Calculated properties

1. CrZrTaO6 (space group P4_2nm): r2SCAN+U and HSE06 (remark: signs depend on the cell's orientation) piezoelectric stress constant (e15) -0.33 C/m2, piezoelectric stress constant (e31) -0.41 C/m2, piezoelectric stress constant (e33) -0.22 C/m2